DFT results

* Ru-on-Ru(0001) thermal ALD (Ru(CpMe)2 first, N₂H₄ second), doses: 10 Pa for 2 s then 100 Pa for 10 s, with 5 s purges: a mean-field microkinetic model on r²SCAN+rVV10//rev-vdW-DF2 (worse than guessing on published processes) (remark: this model missed its lab check; the model has no sink for the precursor's carbon, so any that stays limits growth; self-limited growth, with solid C favoured) net Ru atom uptake per ALD cycle at 400 °C 0.25 atoms/nm²